First-principles data

Task: estimate the rev-vdW-DF2//r²SCAN+rVV10 result for the reaction CoCp2 → Co(C5H5)* + C5H5* (CoCp2 = bis(cyclopentadienyl)cobalt) at a full inhibitor layer of acetic acid (bound by AcOH → C2H3O2* + ½ H2; 7.6 per nm²) on bare Ru(0001) (1.57 nm² cell) (remark: not checked against measurements; an inhibitor lifts off the surface, over an unknown barrier; from a constrained structure, not a true saddle; includes a rearrangement of the surface; the inhibitors move aside, over an unknown barrier).
Answer: transition-state energy (relative to the separated reactants) 4.54 eV, activation barrier (from the adsorbed state) 4.84 eV and shift of the transition-state energy by the inhibitor (inhibited less uninhibited surface, each at its best site) 5.57 eV

Task: estimate the optB88-vdW//r²SCAN+rVV10 result for the reaction [CH3S]* + Mo(CO)6 → [CH3S]Mo(CO)5* + CO at a full inhibitor layer of methanethiol (bound by MeSH → CH3S* + ½ H2; 6.2 per nm²), less one molecule per cell, on clean TiN(100) (cell footprint 1.78 nm²) (remark: not checked against measurements).
Answer: transition-state energy (relative to the separated reactants) 0.97 eV, activation barrier (from the adsorbed state) 1.46 eV, reaction energy (from the separated reactants to the adsorbed products) 0.61 eV and reaction energy (from the separated reactants to the separated products) 0.62 eV

Q: What does ωB97M-V//r²SCAN+rVV10 give for the reaction O-H* + Hf(NO3)4 → O-Hf(NO3)3* + HNO3 at a full inhibitor layer of (dimethylamino)trimethylsilane (bound by SiMe3(NMe2) + H* → SiC3H9* + C2H7N; 2.5 per nm²), less one molecule per cell, on OH-terminated amorphous HfO2 (6.7 OH nm⁻²) (cell footprint 1.19 nm²) (remark: not checked against measurements; from a constrained structure, not a true saddle; one patch of a glass that a learned potential made; the true top may be higher)?
A: The transition-state energy (relative to the separated reactants) is -0.89 eV, the activation barrier (from the adsorbed state) is 1.54 eV and the shift of the transition-state energy by the inhibitor (inhibited less uninhibited surface, each at its best site) is 0.76 eV.

Q: What does optB88-vdW//r²SCAN+rVV10 give for the reaction Ta(NtBu)(NMe2)3 → C10H26N4Ta* + H* (by C-H scission; Ta(NtBu)(NMe2)3 = (tert-butylimido)tris(dimethylamido)tantalum) at a full inhibitor layer of aniline (bound by aniline → C6H6N* + ½ H2; 5.4 per nm²) on bare Cu(111) (1.48 nm² cell) (remark: not checked against measurements; a surface atom is drawn up, over an unknown barrier; from a constrained structure, not a true saddle)?
A: The transition-state energy (relative to the separated reactants) is 2.17 eV, the activation barrier (from the adsorbed state) is 3.10 eV and the shift of the transition-state energy by the inhibitor (inhibited less uninhibited surface, each at its best site) is 2.78 eV.

Task: estimate the rev-vdW-DF2//r²SCAN+rVV10 result for the reaction O-H* + Ru(acac)2(CO)2 → O-Ru(acac)(CO)2* + Hacac (Ru(acac)2(CO)2 = bis(acetylacetonato)dicarbonylruthenium) at a full inhibitor layer of acetic acid (bound by AcOH + OH* → C2H3O2* + H2O; 0.7 per nm²) on methylated amorphous SiO2 with 2.8 × 10¹⁴ Si-CH3/cm² and 1.4 × 10¹⁴ OH/cm² (SiOCH model) (cell footprint 1.45 nm²) (remark: not checked against measurements; from a constrained structure, not a true saddle; one patch of a glass that a learned potential made; the slab may have a lower form; the top may be a constrained point on the way into the layer).
Answer: transition-state energy (relative to the separated reactants) 1.14 eV and shift of the transition-state energy by the inhibitor (inhibited less uninhibited surface, each at its best site) 0.76 eV

Q: What does rev-vdW-DF2//r²SCAN+rVV10 give for the reaction [C2H5O]* + MoF6 → F* + [C2H5O]MoF5* at a full inhibitor layer of ethanol (bound by EtOH → C2H5O* + ½ H2; 6.7 per nm²), less one molecule per cell, on W(110) (clean surface) (cell footprint 1.48 nm²) (remark: not checked against measurements; other bonds change too; the reference layer relaxed to a lower form; the top is only an upper limit; the top may be a constrained point on the way into the layer)?
A: The transition-state energy (relative to the separated reactants) is -0.43 eV.